Within r2SCAN+rVV10, a wurtzite GaN (0001) slab model (space group P63mc, 7 cation layers, no substrate) (adsorption of OH⁻ at the positive polar face and H⁺ at the opposite face, each at an areal density of 3 per 35 Å², 2×2 cell) (remark: not checked against measurements) is found to have an average bond length in cation layer 1 from the positive polar surface of 2.003 angstrom, an average bond length in cation layer 2 from the positive polar surface of 1.939 angstrom, an average bond length in cation layer 3 from the positive polar surface of 1.949 angstrom, an average bond length in cation layer 4 from the positive polar surface of 1.948 angstrom, an average bond length in cation layer 5 from the positive polar surface of 1.948 angstrom and an average bond length in cation layer 6 from the positive polar surface of 1.949 angstrom.